First-principles data

Compound & System & Theory & Mean adsorption energy per adsorbate (negative if bound) (0.9 per nm²) [eV] & Mean adsorption energy per adsorbate (negative if bound) (1.7 per nm²) [eV] & Mean adsorption energy per adsorbate (negative if bound) (2.6 per nm²) [eV] & Mean adsorption energy per adsorbate (negative if bound) (3.4 per nm²) [eV] & Mean adsorption energy per adsorbate (negative if bound) (4.3 per nm²) [eV] & Mean adsorption energy per adsorbate (negative if bound) (5.2 per nm²) [eV] \\
\hline
C$_{2}$H$_{4}$ on Rh(100) & slab cell with a surface area of 1.16 nm² & optB88-vdW//rev-vdW-DF2 & -1.40 & -1.39 & -1.38 & -1.37 & -1.35 & -1.26 \\